Calculated properties

According to r2SCAN meta-GGA, Nb substituting for Ta (next to 3 Ge, 5 Si, 2 Ta and 2 Ti) in Ta2Ti6Si5Ge3 [Pm] (1 in 4) has a N(E) within ~0.4 eV of E$_F$ of 0.545 states/eV per atom.
According to HISS, tetragonal IrNi$_2$ [I4/mmm, no. 139] has a N(E) within ~0.4 eV of E$_F$ of 0.731 states/eV per atom, a Voigt–Reuss–Hill shear modulus of 116.7 GPa, a VRH Young's modulus of 306.9 GPa, a single-crystal elastic constant C11 of 397.7 GPa, a single-crystal elastic constant C12 of 224.6 GPa and a single-crystal elastic constant C13 of 245.0 GPa.
At the optB86b-vdW level, a Zr substitutional on Ti in trigonal titanium diboride (TiB$_2$) [P-3m1, no. 164] (substituted fraction x = 1/18) shows a N(E) within ~0.4 eV of E$_F$ of 0.141 states/eV per atom.
According to rVV10, a neutral Se-on-Pt antisite (site 2 of 5) in PtSeTe [P3m1] (45-atom cell) has a N(E) within ~0.4 eV of E$_F$ of 0.375 states/eV per atom.
At the r²SCAN+SOC level, a Pd substitutional on Ag in hexagonal ScAgGa [P-6m2, no. 187] (doped with 25% palladium) shows a N(E) within ~0.4 eV of E$_F$ of 0.546 states/eV per atom.
At the r2SCAN meta-GGA level, Ru substituting for Ta (site 1 of 3) in Ta3Nb2C2N3 [P3m1] (1 in 12) shows a N(E) within ~0.4 eV of E$_F$ of 0.324 states/eV per atom.
According to HSE06 hybrid DFT, Cd substituting for Au (site 1 of 3) in Ba4SrAu5 [P4/mmm] (10% Cd) has a N(E) within ~0.4 eV of E$_F$ of 0.677 states/eV per atom.
At the DFT (PBEsol) level, TiFeCuAl [F-43m] shows a N(E) within ~0.4 eV of E$_F$ of 0.807 states/eV per atom.
According to DFT (PBEsol), cubic Sr$_2$TiTaO$_6$ [Fm-3m, no. 225] has a N(E) within ~0.4 eV of E$_F$ of 0.194 states/eV per atom.
According to vdW-DF, Sb substituting for Ge in Pd7InGe2 [Fmmm] (1 in 6) has a N(E) within ~0.4 eV of E$_F$ of 0.338 states/eV per atom.
At the rev-vdW-DF2 level, Sc substituting for Ta in 2H-TaSe2 [P63/mmc] (1 in 8) (remark: doubtful: the cells may differ in a second way, such as a distortion that only some of them made, so their differences needn't come from the stated change) shows a N(E) within ~0.4 eV of E$_F$ of 0.551 states/eV per atom.
According to mTASK, trigonal Ti$_8$In$_2$C$_3$N$_3$ [P-3m1, no. 164] has a N(E) within ~0.4 eV of E$_F$ of 0.295 states/eV per atom.
According to DFT-LDA, Ta$_3$AlC$_2$ MAX phase has a N(E) within ~0.4 eV of E$_F$ of 0.177 states/eV per atom.
According to DFT (PBEsol), monoclinic Au1 Co1 N1 Ni2 [P2/m, no. 10] has a N(E) within ~0.4 eV of E$_F$ of 1.132 states/eV per atom, a spin polarisation in the vicinity of the Fermi level of -42.26 % and a maximum site-projected spin moment of 1.302 μB.
According to MS-PBEl, a neutral Al antisite on the Ga site (site 2 of 2) in tetragonal Ir$_4$Ga$_3$Al [P4/mmm, no. 123] (periodic cell with 32 atoms) has a N(E) within ~0.4 eV of E$_F$ of 0.303 states/eV per atom.
At the DFT (PBEsol) level, a neutral Al antisite on the Pd site (site 1 of 5) in tetragonal Sc$_3$Pd$_{12}$Al [P4/mmm, no. 123] (periodic cell with 32 atoms) shows a N(E) within ~0.4 eV of E$_F$ of 0.494 states/eV per atom.
According to r²SCAN+SOC, hexagonal Sc$_3$Ru$_3$BP$_2$ [P-62m, no. 189] has a N(E) within ~0.4 eV of E$_F$ of 0.225 states/eV per atom.
According to HSE06 hybrid DFT, a Hf substitutional on Zr in hexagonal ZrIr$_3$B$_4$ [P6$_3$/m, no. 176] (doped with 16.7% hafnium) has a N(E) within ~0.4 eV of E$_F$ of 0.208 states/eV per atom.
At the r²SCAN+SOC level, a Cl substitutional on C (site 2 of 2) in rhombohedral Ta$_5$Ga$_2$C$_3$ [R-3m, no. 166] (doped with 11.1% chlorine) shows a N(E) within ~0.4 eV of E$_F$ of 0.378 states/eV per atom.
According to HSE12s, a Ga substitutional on Sn in tetragonal Rh$_3$BSn [I4/mcm, no. 140] (substituted fraction x = 1/6) has a N(E) within ~0.4 eV of E$_F$ of 0.352 states/eV per atom.
At the r²SCAN+D3(BJ) level, a neutral Al vacancy (site 2 of 2) in dhcp aluminum [P6$_3$/mmc, no. 194] (periodic cell with 36 atoms) (remark: doubtful) shows a N(E) within ~0.4 eV of E$_F$ of 0.350 states/eV per atom.
At the SOGGA level, a Ni substitutional on Pd in orthorhombic Mg$_5$PdZn$_2$ [Fmmm, no. 69] (substituted fraction x = 1/4) shows a N(E) within ~0.4 eV of E$_F$ of 0.330 states/eV per atom.
According to SOGGA, monoclinic Sc$_6$PTe$_3$Se$_2$ [C2/m, no. 12] has a N(E) within ~0.4 eV of E$_F$ of 0.478 states/eV per atom.
At the HISS level, a neutral Ti vacancy (site 4 of 4) in Ti2CuAl [P3m1] (32-atom cell) shows a N(E) within ~0.4 eV of E$_F$ of 0.507 states/eV per atom.
At the r2SCAN meta-GGA level, a sheet of Pd$_2$Te$_2$SeS shows a N(E) within ~0.4 eV of E$_F$ of 0.408 states/eV per atom.
At the mTASK level, a Ga substitutional on Al (next to 6 Al, 2 Co, 2 Ir and 4 Ni) in orthorhombic IrCoNi$_4$Al$_6$ [Fmm2, no. 42] (substituted fraction x = 1/12) (remark: doubtful: the run may have ended in a false, metastable or unconverged electronic or spin state) shows a N(E) within ~0.4 eV of E$_F$ of 0.436 states/eV per atom.
At the r2SCAN meta-GGA level, a neutral missing Si atom (site 2 of 5) in orthorhombic SnSi$_5$CGe$_5$ [Pmm2, no. 25] (periodic cell with 48 atoms) shows a N(E) within ~0.4 eV of E$_F$ of 0.180 states/eV per atom.
According to r2SCAN meta-GGA, Cr substituting for Al in Nb2AlC MAX phase [P63/mmc] (1 in 8) has a N(E) within ~0.4 eV of E$_F$ of 0.387 states/eV per atom, a spin polarisation in the vicinity of the Fermi level of 5.36 %, a net spin magnetization integrated over the cell of 3.101 μB and a maximum site-projected spin moment of 3.603 μB.
According to HISS+SOC, monoclinic Hf$_4$NbMoC$_4$N$_2$ [C2, no. 5] has a N(E) within ~0.4 eV of E$_F$ of 0.220 states/eV per atom.
According to DFT (PBEsol), Ag substituting for Si in ThSi2-type YSi2 [I41/amd] (1 in 20) has a N(E) within ~0.4 eV of E$_F$ of 0.404 states/eV per atom.
According to r²SCAN+SOC, D03 Cu$_3$Al has a N(E) within ~0.4 eV of E$_F$ of 0.264 states/eV per atom.
At the HSE06 hybrid DFT level, a Pb substitutional on Sb in hexagonal SrPdSb [P6$_3$/mmc, no. 194] (substituted fraction x = 1/8) shows a N(E) within ~0.4 eV of E$_F$ of 0.476 states/eV per atom.